Simulation summary

formula & system & theory & ionization potential [eV] \\
\hline
CdCl$_{2}$ & bromine on the chlorine site in a sheet, site fraction 1/24 & DFT (PBEsol) & 7.84 \\